DFT results

Calculations on Ag2BeSnSe4 (I-4) with r2SCAN with spin–orbit coupling (remark: The undoped crystal's own electrons and holes change the coefficient by 10 μV/K or more up to 10¹⁸ per cm³ at 900 K, and the second set's often at heavier doping and lower temperature too. Those values hang on the gap, and on giving electrons and holes the same relaxation time. r2SCAN usually makes a gap too narrow. HSE06 gives these bands a gap of 1.39 eV) yield a undoped Seebeck coefficient (a, 600 K) of -506 μV/K, a undoped Seebeck coefficient (a, 900 K) of -345 μV/K, a undoped Seebeck coefficient (c, 600 K) of -515 μV/K and a undoped Seebeck coefficient (c, 900 K) of -359 μV/K.
With r2SCAN with spin–orbit coupling, we obtain for half-Heusler TiIrSb (F-43m) (remark: The undoped crystal's own electrons and holes change the coefficient by 10 μV/K or more up to 10¹⁹ per cm³ at 900 K, and the second set's often at heavier doping and lower temperature too. Those values hang on the gap, and on giving electrons and holes the same relaxation time. HSE06 gives these bands a gap of 1.59 eV) a undoped Seebeck coefficient (600 K) of -137 μV/K and a undoped Seebeck coefficient (900 K) of -45 μV/K.
Calculations on Cd2Sn2AsP3 (C2) with HSE06 with spin–orbit coupling yield a undoped Seebeck coefficient (600 K) of -574 μV/K and a undoped Seebeck coefficient (900 K) of -363 μV/K.
Calculations on SrAg2Se2 (P-3m1) with r2SCAN with spin–orbit coupling (remark: The undoped crystal's own electrons and holes change the coefficient by 10 μV/K or more up to 10¹⁸ per cm³ at 900 K, and the second set's often at heavier doping and lower temperature too. Those values hang on the gap, and on giving electrons and holes the same relaxation time. r2SCAN usually makes a gap too narrow. HSE06 gives these bands a gap of 1.39 eV) yield a undoped Seebeck coefficient (600 K) of -591 μV/K and a undoped Seebeck coefficient (900 K) of -388 μV/K.
Calculations on orthorhombic TiNiSi (Pnma) with r2SCAN with spin–orbit coupling (remark: The undoped crystal's own electrons and holes change the coefficient by 10 μV/K or more up to 10²¹ per cm³ at 300 K, up to 10²¹ at 600 K and up to 10²¹ at 900 K, and the second set's often at heavier doping and lower temperature too. Those values, of which some even have their sign reversed, hang on the overlap, and on giving electrons and holes the same relaxation time. HSE06 gives these bands no gap) yield a undoped Seebeck coefficient (a, 300 K) of 18 μV/K, a undoped Seebeck coefficient (a, 600 K) of 3 μV/K, a undoped Seebeck coefficient (a, 900 K) of -23 μV/K, a undoped Seebeck coefficient (b, 300 K) of -30 μV/K, a undoped Seebeck coefficient (b, 600 K) of -27 μV/K and a undoped Seebeck coefficient (b, 900 K) of -13 μV/K.
Calculations on CdAs2 (I4_122) with r2SCAN with spin–orbit coupling (remark: The undoped crystal's own electrons and holes change the coefficient by 10 μV/K or more up to 10¹⁸ per cm³ at 600 K and up to 10¹⁹ at 900 K, and the second set's often at heavier doping and lower temperature too. Those values, of which some even have their sign reversed, hang on the gap, and on giving electrons and holes the same relaxation time. r2SCAN usually makes a gap too narrow. HSE06 gives these bands a gap of 0.93 eV) yield a undoped Seebeck coefficient (a, 300 K) of -254 μV/K, a undoped Seebeck coefficient (a, 600 K) of -219 μV/K, a undoped Seebeck coefficient (a, 900 K) of -178 μV/K, a undoped Seebeck coefficient (c, 300 K) of -567 μV/K, a undoped Seebeck coefficient (c, 600 K) of -349 μV/K and a undoped Seebeck coefficient (c, 900 K) of -260 μV/K.
With r2SCAN with spin–orbit coupling, we obtain for In2SnTe4 (I-4) (remark: The undoped crystal's own electrons and holes change the coefficient by 10 μV/K or more up to 10¹⁹ per cm³ at 600 K and up to 10¹⁹ at 900 K, and the second set's often at heavier doping and lower temperature too. Those values, of which some even have their sign reversed, hang on the gap, and on giving electrons and holes the same relaxation time. r2SCAN usually makes a gap too narrow. HSE06 gives these bands a gap of 0.66 eV) a undoped Seebeck coefficient (300 K) of -107 μV/K, a undoped Seebeck coefficient (600 K) of -44 μV/K and a undoped Seebeck coefficient (900 K) of -31 μV/K.
With r2SCAN with spin–orbit coupling, we obtain for BaAg2SiTe2Se2 (C2) (remark: The undoped crystal's own electrons and holes change the coefficient by 10 μV/K or more up to 10¹⁸ per cm³ at 600 K and up to 10¹⁹ at 900 K, and the second set's often at heavier doping and lower temperature too. Those values hang on the gap, and on giving electrons and holes the same relaxation time. r2SCAN usually makes a gap too narrow. HSE06 gives these bands a gap of 0.93 eV) a undoped Seebeck coefficient (300 K) of 92 μV/K, a undoped Seebeck coefficient (600 K) of 52 μV/K and a undoped Seebeck coefficient (900 K) of 42 μV/K.
Calculations on AgCuO2 (C2/m) with HSE06 with spin–orbit coupling yield a undoped Seebeck coefficient (best conducting, 600 K) of 98 μV/K, a undoped Seebeck coefficient (best conducting, 900 K) of 57 μV/K, a undoped Seebeck coefficient (second, 600 K) of -624 μV/K, a undoped Seebeck coefficient (second, 900 K) of -472 μV/K, a undoped Seebeck coefficient (third, 600 K) of 190 μV/K and a undoped Seebeck coefficient (third, 900 K) of 88 μV/K.
With r2SCAN with spin–orbit coupling, we obtain for NaSmSe2 (R-3m) a undoped Seebeck coefficient (a, 900 K) of -514 μV/K and a undoped Seebeck coefficient (c, 900 K) of -413 μV/K.
Calculations on Ca2MgBi2 (Cmc2_1) with r2SCAN with spin–orbit coupling (remark: The undoped crystal's own electrons and holes change the coefficient by 10 μV/K or more up to 10¹⁸ per cm³ at 300 K, up to 10¹⁹ at 600 K and up to 10¹⁹ at 900 K, and the second set's often at heavier doping and lower temperature too. Those values, of which some even have their sign reversed, hang on the gap, and on giving electrons and holes the same relaxation time. r2SCAN usually makes a gap too narrow. HSE06 gives these bands a gap of 0.20 eV) yield a undoped Seebeck coefficient (300 K) of 61 μV/K, a undoped Seebeck coefficient (600 K) of -2 μV/K and a undoped Seebeck coefficient (900 K) of -20 μV/K.
With r2SCAN with spin–orbit coupling, we obtain for Ag2InGaTe2Se2 (C2) (remark: The undoped crystal's own electrons and holes change the coefficient by 10 μV/K or more up to 10¹⁸ per cm³ at 600 K and up to 10¹⁹ at 900 K, and the second set's often at heavier doping and lower temperature too. Those values, of which some even have their sign reversed, hang on the gap, and on giving electrons and holes the same relaxation time. r2SCAN usually makes a gap too narrow. HSE06 gives these bands a gap of 0.99 eV) a undoped Seebeck coefficient (best conducting, 300 K) of -702 μV/K, a undoped Seebeck coefficient (best conducting, 600 K) of -362 μV/K, a undoped Seebeck coefficient (best conducting, 900 K) of -247 μV/K, a undoped Seebeck coefficient (second, 300 K) of -694 μV/K, a undoped Seebeck coefficient (second, 600 K) of -355 μV/K and a undoped Seebeck coefficient (second, 900 K) of -242 μV/K.